DFT results

1. dissociation of adsorbed CH3NCH2CHN(CH2)CH3 into adsorbed CH3N(CH2)CHCHNCH3 and H on the Co/Si-terminated CoSi(100) surface: harmonic transition-state theory on rev-vdW-DF2 (remark: this method missed its lab check on barriers) log10 of the forward rate constant in s⁻¹ at 200 °C 4.1, log10 of the forward rate constant in s⁻¹ at 300 °C 5.7, log10 of the forward rate constant in s⁻¹ at 400 °C 6.9, lg(k_rev/s⁻¹) at 300 °C, site-normalised, unit coverages 3.8
2. dissociation of adsorbed SiCl2I into adsorbed SiCl2 and I on the Ni/Si-terminated NiSi(111) surface: harmonic transition-state theory on r²SCAN+rVV10//rev-vdW-DF2 (remark: the same calculation in rev-vdW-DF2 missed its lab check on barriers) log10 of the forward rate constant in s⁻¹ at 200 °C 11.9, log10 of the forward rate constant in s⁻¹ at 300 °C 12.0, log10 of the forward rate constant in s⁻¹ at 400 °C 12.1, lg(k_rev/s⁻¹) at 300 °C, site-normalised, unit coverages 5.7
3. the reaction Al(C2H5)Br* → AlBr* + C2H5* on Al-terminated Al3Ti(110): harmonic transition-state theory on rev-vdW-DF2 (remark: this method missed its lab check on barriers) log10 of the forward rate constant in s⁻¹ at 200 °C 7.9, log10 of the forward rate constant in s⁻¹ at 300 °C 8.7, log10 of the forward rate constant in s⁻¹ at 400 °C 9.2, lg(k_rev/s⁻¹) at 300 °C, site-normalised, unit coverages 12.5
4. CH2C(C)C(C)CH2* dissociation to 2 CH2CC* on Ru(10-15): harmonic transition-state theory on RPBE//rev-vdW-DF2 log10 of the forward rate constant in s⁻¹ at 200 °C 5.1, log10 of the forward rate constant in s⁻¹ at 300 °C 6.6, log10 of the forward rate constant in s⁻¹ at 400 °C 7.6, lg(k_rev/s⁻¹) at 300 °C, site-normalised, unit coverages -0.2
5. splitting of surface-bound Si2H6 into 2 surface-bound SiH3 fragments on the (110) face of molybdenum already carrying 4.5 N(CH3)2 per square nanometer, supercell area of 1.12 nm²: harmonic transition-state theory on rev-vdW-DF2 (remark: this method missed its lab check on clean surfaces' barriers; it may split as it lands; only an estimate, as no saddle converged) log10 of the forward rate constant in s⁻¹ at 200 °C 1.0, log10 of the forward rate constant in s⁻¹ at 300 °C 2.4, log10 of the forward rate constant in s⁻¹ at 400 °C 3.5
6. the reaction CHOH* → COH* + H* on Si-terminated Mo5Si3(110): harmonic transition-state theory on RPBE//rev-vdW-DF2 log10 of the forward rate constant in s⁻¹ at 200 °C 12.0, log10 of the forward rate constant in s⁻¹ at 300 °C 12.3, log10 of the forward rate constant in s⁻¹ at 400 °C 12.6, lg(k_rev/s⁻¹) at 300 °C, site-normalised, unit coverages 4.6
7. Al(C2H5)3* → Al(C2H5)2* + C2H5* on Al-terminated RuAl(100): harmonic transition-state theory on optB88-vdW//rev-vdW-DF2 (remark: the same calculation in rev-vdW-DF2 missed its lab check on barriers) log10 of the forward rate constant in s⁻¹ at 200 °C 5.9, log10 of the forward rate constant in s⁻¹ at 300 °C 7.2, log10 of the forward rate constant in s⁻¹ at 400 °C 8.2, lg(k_rev/s⁻¹) at 300 °C, site-normalised, unit coverages 8.1, log10 of the probability of reaction per surface impingement from the gas at 300 °C 0.0
8. reaction C6H6* → cyclo[CCHCHCHCHCH]* + H* on N/Ti-terminated TiN(100): harmonic transition-state theory on rev-vdW-DF2 (remark: this method missed its lab check on barriers) log10 of the forward rate constant in s⁻¹ at 200 °C -2.5, log10 of the forward rate constant in s⁻¹ at 300 °C 0.1, log10 of the forward rate constant in s⁻¹ at 400 °C 1.9, lg(k_rev/s⁻¹) at 300 °C, site-normalised, unit coverages 8.8, log10 of the probability of reaction per surface impingement from the gas at 300 °C -10.1
9. the reaction Rh(cod)(Cp)* → Rh(cyclo[CH2CH2CHCHCH2CHCHCH])(Cp)* + H* on Rh(111) precovered with 7.6 O per nm², 1.57 nm² cell, cod: 1,5-cyclooctadiene: harmonic transition-state theory on optB88-vdW//rev-vdW-DF2 (remark: the same calculation in rev-vdW-DF2 missed its lab check on clean surfaces' barriers; the layer rearranges into a higher form than its reference, and a lower one may exist; the search may have missed a lower arrangement of the layer; may be too fast, as any rise to the separated fragments isn't counted) log10 of the forward rate constant in s⁻¹ at 200 °C 6.6, log10 of the forward rate constant in s⁻¹ at 300 °C 7.8, log10 of the forward rate constant in s⁻¹ at 400 °C 8.7
10. *CHC(CF3)O → *CC(CF3)O + *H over Ir(111): harmonic transition-state theory on rev-vdW-DF2 (remark: this method missed its lab check on barriers) log10 of the forward rate constant in s⁻¹ at 200 °C 8.2, log10 of the forward rate constant in s⁻¹ at 300 °C 9.1, log10 of the forward rate constant in s⁻¹ at 400 °C 9.7, lg(k_rev/s⁻¹) at 300 °C, site-normalised, unit coverages 8.7
11. H loss from adsorbed Mo(NH3)Cl2 to give Mo(NH2)Cl2* and H* on β-Mo2N(001) with Mo/N termination: harmonic transition-state theory on RPBE//rev-vdW-DF2 (remark: a much lower path may exist) log10 of the forward rate constant in s⁻¹ at 200 °C -2.1, log10 of the forward rate constant in s⁻¹ at 300 °C 0.4, log10 of the forward rate constant in s⁻¹ at 400 °C 2.2, lg(k_rev/s⁻¹) at 300 °C, site-normalised, unit coverages -1.5
12. *CHCHCCH → *CHCHCC + *H over Cu(111): harmonic transition-state theory on r²SCAN+rVV10//rev-vdW-DF2 (remark: the same calculation in rev-vdW-DF2 missed its lab check on barriers) log10 of the forward rate constant in s⁻¹ at 200 °C 0.6, log10 of the forward rate constant in s⁻¹ at 300 °C 2.9, log10 of the forward rate constant in s⁻¹ at 400 °C 4.5, lg(k_rev/s⁻¹) at 300 °C, site-normalised, unit coverages 4.1
13. the reaction SiF3* → SiF2* + F* on Si-terminated NiSi2(111): harmonic transition-state theory on rev-vdW-DF2 (remark: this method missed its lab check on barriers) log10 of the forward rate constant in s⁻¹ at 200 °C 1.7, log10 of the forward rate constant in s⁻¹ at 300 °C 3.6, log10 of the forward rate constant in s⁻¹ at 400 °C 4.9, lg(k_rev/s⁻¹) at 300 °C, site-normalised, unit coverages 6.6
14. elementary step Al(CH3)2BrCl* → Al(CH3)2Br* + Cl* on the Al-terminated (110) surface of γ-TiAl: harmonic transition-state theory on r²SCAN+rVV10//rev-vdW-DF2 (remark: the same calculation in rev-vdW-DF2 missed its lab check on barriers; no saddle, as the path falls straight to the products; the slab's lower magnetic state isn't used) log10 of the forward rate constant in s⁻¹ at 200 °C 5.6, log10 of the forward rate constant in s⁻¹ at 300 °C 6.7, log10 of the forward rate constant in s⁻¹ at 400 °C 7.5, lg(k_rev/s⁻¹) at 300 °C, site-normalised, unit coverages 6.0
15. reaction Cu(hfac)2* → Cu(CF3C(O)CC(CF3)O)(hfac)* + H* on Al-terminated θ-CuAl2(001) precovered with 21.9 Cu per nm², 1.83 nm² cell, hfac: hexafluoroacetylacetonate: harmonic transition-state theory on optB88-vdW//rev-vdW-DF2 (remark: the same calculation in rev-vdW-DF2 missed its lab check on clean surfaces' barriers; the surface itself rearranges; the layer rearranges into a lower form than its reference; it may split as it lands; counts from the reactant's rearranged layer; the layer is metastable; may be too fast, as any rise to the separated fragments isn't counted) log10 of the forward rate constant in s⁻¹ at 200 °C -1.8, log10 of the forward rate constant in s⁻¹ at 300 °C 0.6, log10 of the forward rate constant in s⁻¹ at 400 °C 2.4
16. OH_ads → H_ads + O_ads on IrAl(110), Al/Ir-terminated: harmonic transition-state theory on rev-vdW-DF2 (remark: this method missed its lab check on barriers) log10 of the forward rate constant in s⁻¹ at 200 °C 5.2, log10 of the forward rate constant in s⁻¹ at 300 °C 6.5, log10 of the forward rate constant in s⁻¹ at 400 °C 7.4, lg(k_rev/s⁻¹) at 300 °C, site-normalised, unit coverages 1.8